Computed values

the gas-phase reaction Al(CH3)BrCl → AlCl + CH3Br by r²SCAN+rVV10//PBE0-D3(BJ) (remark: not checked against measurements) -> reaction enthalpy at 298 K 304.7 kJ/mol
the gas-phase reaction cyclo[C(CH2CH3)(SiI3)CHCHCHCH] → cyclo[C(CHCH3)CHCHCHCH] + SiHI3 by r²SCAN-D4//PBE0-D3(BJ) (remark: not checked against measurements) -> reaction enthalpy at 298 K 112.4 kJ/mol
vapor-phase reaction between Ni(dmap)2 and a free H atom that yields Ni(CH3N(CH3)CH2C(CH3)O)(dmap) and H2, dmap: 1-dimethylamino-2-propoxide by ωB97M-V//ωB97X-D3(BJ) (remark: this method missed its lab check on transition metals' reaction enthalpies) -> reaction enthalpy at 298 K -93.6 kJ/mol, Gibbs energy of reaction at 100 °C and 1 bar -116.3 kJ/mol, Gibbs energy of reaction at 200 °C and 1 bar -121.8 kJ/mol, Gibbs energy of reaction at 300 °C and 1 bar -127.2 kJ/mol, Gibbs energy of reaction at 400 °C and 1 bar -132.5 kJ/mol
gas-phase reaction Cu(OiPr) → Cu(OH) + propene by ωB97M-V//PBE0-D3(BJ) (remark: not checked against measurements) -> reaction enthalpy at 298 K 57.7 kJ/mol, Gibbs energy of reaction at 298 K and 1 bar 7 kJ/mol, Gibbs energy of reaction at 500 K and 1 bar -29 kJ/mol, Gibbs energy of reaction at 700 K and 1 bar -64 kJ/mol